DFT results

TiSiO4 [F-43m] was studied in LDA+U (remark: doubtful), where its electron effective mass equals 5.19 electron masses.

Within DFT-PBE, Na2In2GeS6 [No. 9] (+1.5% uniaxial strain along [100]) is found to have an electron effective mass of 0.29 electron masses.

Within DFT-PBE, Sr2HfTiO6 [No. 38] (remark: doubtful) is found to have an electron effective mass of 2.87 electron masses.

NaLiS2 [P3m1] (+1.5% biaxial strain in the (0001) plane, other dimensions held) was studied in DFT-PBEsol (remark: doubtful: the differences between the cells may be largely numerical noise or rounding), where its electron effective mass equals 0.53 electron masses.

SnO2 [C2] was studied in DFT-PBEsol, where its electron effective mass equals 0.57 electron masses. When SnO2 (P42/mnm) is measured, the electron mass is 0.3 m_e (density-of-states).

Within DFT-r2SCAN, SrAl2TiO6 [No. 155] (at 2.5 GPa) (remark: doubtful) is found to have an electron effective mass of 1.66 electron masses.

Ta3VO10 [No. 6] was studied in WC (remark: doubtful), where its electron effective mass equals 1.51 electron masses.

Within DFT-PBEsol, GeSi5 [No. 44] (remark: doubtful) is found to have an electron effective mass of 0.27 electron masses.

Within r²SCAN+D3(BJ), SbOCl3 [No. 136] (at 1.5 GPa) is found to have an electron effective mass of 1.36 electron masses.

Within DFT (LDA), Ga2AlPAs2 [P3m1] (-0.75% biaxial strain in the (11-20) plane) (remark: doubtful) is found to have an electron effective mass of 0.07 electron masses.

LaBiAl2O6 [No. 225] was studied in DFT-PBEsol, where its electron effective mass equals 0.24 electron masses.

Mg3Zn5S4Se4 [Pm] (+0.75% uniaxial strain along [010]) was studied in DFT-PBEsol, where its electron effective mass equals 0.16 electron masses.

CdIn2Se2Te2 [C2] (+1.5% uniaxial strain along [100]) was studied in PBEsol+D3(BJ), where its electron effective mass equals 0.08 electron masses.

MgCd4O5 [No. 160] was studied in rSCAN, where its electron effective mass equals 0.10 electron masses.

Hf3Si3N8 [R3] was studied in mBJ, where its electron effective mass equals 0.96 electron masses.

Within PBE+D3(BJ), Ga4TeSe2S [P3m1] is found to have an electron effective mass of 0.11 electron masses.